DFT results

NO adlayer on the Ni/Si-terminated NiSi(111) surface, slab area 1.16 × 10⁻¹⁴ cm² per cell | r2SCAN+rVV10//rev-vdW-DF2 (remark: not checked against measurements; the surface itself rearranges; at best metastable in rev-vdW-DF2; may be too high, as it was run without spin) | E_ads per adsorbate at 10.4 nm⁻² (average, negative = bound): -1.88 eV
initially bare MgO(100), after replacing 0.7 O per nm² by 2 Br each, periodic surface cell, 1.41 nm² in area | r2SCAN+rVV10 | average Bader charge on added Br atoms coordinated to 2 Mg: -0.88 e | average Br–Mg distance for added Br with 2 bonded Mg neighbours: 2.772 Å
non-crystalline In–Ga–Zn oxide with [In]:[Ga]:[Zn] = 4:2:3, In atom (bonded to 5 O at 2.08 to 2.20 Å), pristine structure from quench run 1 | r2SCAN with semicore states (remark: such values missed their lab check, which had only other elements; a learned potential made the glass) | ¹¹⁵In NQCC (C_Q): 136 MHz
conversion of Al(N(CH3)2)3* and TiI4* to Al(N(CH3)2)3I* and TiI3* on aluminum-terminated γ-TiAl(110) | optB88-vdW//rev-vdW-DF2 (remark: the same calculation in rev-vdW-DF2 missed its lab check; an adsorbed state has a lower form, perhaps behind a barrier; the program warned about an electronic state; close to its periodic image, so may depend on the cell's size; a lower minimum lies just before the saddle; the top lies below the separated reactants or products) | energy barrier measured from the isolated adsorbed reactants: -0.55 eV
zinc-blende GeSi in F-43m, interstitial O, ordered model, neutral | HSE06 (partly with r2SCAN force constants) + T-matrix (remark: not checked against measurements; from a small supercell, whose images affect the defect strongly; the real, disordered material conducts heat much less well; rough, as an atom is too loosely held to be harmonic) | resonance frequency for phonon scattering: 0.98 THz
gaseous ZrCl2(OH)2⁻, doublet, anion of: dichlorodihydroxozirconium | ωB97X-D3(BJ) | Hirshfeld charge q(Zr): 0.40 e | Hirshfeld atomic charge of each Cl: -0.41 e | Hirshfeld q(OH) per ligand: -0.29 e | Hirshfeld spin density on Zr: 0.87 | unpaired spin population on each chlorine from Hirshfeld analysis: 0.04 | spin population on each coordinated hydroxide from Hirshfeld analysis: 0.02
Σ61 (954)[-111] symmetric tilt grain boundary in fcc Al | r2SCAN meta-GGA | minimum Al-Al internuclear distance: 2.54 Å
RhAl in Pm-3m, slip by 1/2[1-11] on (110), under 3% tensile strain along the plane's normal, counting the work against that constant stress | r2SCAN meta-GGA | magnitude of the slip displacement vector: 2.580 Å
Si2H6 on the Ru/Si-terminated CsCl-type RuSi(110) surface | rev-vdW-DF2 (remark: this method missed its lab check; an adsorbate has partly split) | chemisorption or physisorption energy (negative if bound): -2.84 eV | E_f (vs. SiH4(g), H2(g)): -2.73 eV
β-Si3N4(0001) with NH2 and NH coverages of 6.0 and 6.0 nm⁻², band of the symmetric N-H stretch of hydrogen-bonded NH2 bonded to Si (the higher in wavenumber of 2 such; 2 modes per cell) at the reacting site after the step N-MoF5* + NH3 → N-MoF4(NH2)* + HF (earlier: MoF6 binds at N-H and loses F as HF; one surface proton had also moved), computational cell 1.5 nm² in area | DFT (PBEsol) (remark: the product may have lower forms) | d_avg of the bonds involved in the stretching mode: 1.022 Å
surface reaction CH4_ads → CH3_ads + H_ads on Ru(0001) with 13.8 × 10¹⁴ cm⁻² of preadsorbed CH, slab area 1.02 × 10⁻¹⁴ cm² per cell | optB88-vdW//rev-vdW-DF2 (remark: not checked against measurements) | energy of reaction with all species adsorbed separately: 1.78 eV
gas-phase ion-pair formation e⁻ + Mg(vinyl)2 → Mg(vinyl)⁺ + C2H3⁻ + e⁻ | PBE0-D3(BJ)//ωB97X-D3(BJ) (remark: not checked against measurements) | minimum energy thermochemically required for the reaction at 0 K: 9.14 eV